DFT results

Formula  Symmetry  Functional  Enthalpy of mixing ΔH_mix from the P3m1 end members Cd2SeTe and Cd2STe [meV atom⁻¹]
Cd8S3SeTe4  P3m1  DFT (PBEsol)  -0.107
Cd8SSe3Te4  P3m1  DFT (PBEsol)  -0.159